Computed values

With AM05, we obtain for LiBaSb (P-6m2) (remark: without LO-TO splitting) a highest-frequency Γ mode without LO–TO splitting of 345 1/cm.

With r2SCAN+SOC, we obtain for Zn2Ge2P3Sb (C2) (remark: doubtful) an electron band mass of 0.13 m_0.

With PET-OMat-S (machine-learned potential), we obtain for TiTaNb (P3m1) (remark: without LO-TO splitting) a highest-frequency Γ mode without LO–TO splitting of 163 1/cm.

With optPBE-vdW, we obtain for Ba₄AgZn (P4/mmm) a near-Fermi-level density of states (DOS, window half-width ≈ 0.2 eV) of 1.182 states/eV per atom.

With PET-MAD-S 1.6+D3(BJ) (machine-learned potential), we obtain for LiZn2AlS4 (I-42m) a minimum optical phonon frequency ω_min at the Γ point (imaginary modes negative) of 102.0 1/cm.

Calculations on RuTi₂ (I4/mmm) with r2SCAN meta-GGA yield a near-Fermi-level density of states (DOS, window half-width ≈ 0.4 eV) of 0.969 states/eV per atom and a Γ-point frequency of the computational cell's topmost phonon branch of 341.4 1/cm.

Calculations on CdB2GeO6 (R-3) with SevenNet-0 (machine-learned potential) yield a Hill shear modulus of 60.62 GPa, a Young's modulus E in the Hill approximation of 158.2 GPa, an elastic tensor component C11 of 305.0 GPa, an elastic tensor component C12 of 113.9 GPa, an elastic tensor component C13 of 77.95 GPa and an elastic tensor component C33 of 151.5 GPa.

Calculations on Sc₂InN₃ (Immm) (uniaxial strain ε = +1% along [100]) with r2SCAN meta-GGA yield an E_strain of 1.198 meV per atom and a uniaxial stress (tension positive) of 3.503 GPa.